r2SCAN predicts that monoclinic KCuGaF6 in P21/c has an E_form of -2.63 eV per atom. r2SCAN gives GdBi2AuO6 in P2/m a splitting between the top valence band and the next same-spin band of 0.49 eV. r2SCAN predicts that orthorhombic ErPdGa2 in Cmcm has a L* of 78, an a* coordinate in CIELAB color space of -1, a b* of 4 and a colour coordinate C* (CIELAB) of 4. r2SCAN gives tetragonal Sc3MnPd12 in P4/mmm a DOS at the Fermi level of 0.71 per eV per atom. GW (G0W0@r2SCAN) gives orthorhombic CaPdPt2O6 in Cmmm a calculated Eg of 1.46 eV. r2SCAN+U shifted to the HSE06 gap gives Y2FePuO8 in Cmmm a long-wavelength refractive index of 2.30, an ε∞ of 5.31, a refractive index at a wavelength of 589 nm of 2.51, a long-wavelength refractive-index anisotropy of 0.340, an optical anisotropy Δn (589 nm) of 0.510 and a photon energy hν at the 1 per micron onset of direct absorption of 2.72 eV. r2SCAN + spin-orbit coupling gives TaFeGe in P4/nmm a magnetocrystalline anisotropy K of -9.58 MJ/m³ and a magnetic anisotropy energy (MAE) of -2.6 meV per magnetic atom. HSE06 gives monoclinic AgS2IO8 in C2/m a calculated direct band gap of 3.27 eV, a calculated band gap with SOC of 2.98 eV and a calculated lowest direct energy gap with spin–orbit effects of 3.15 eV.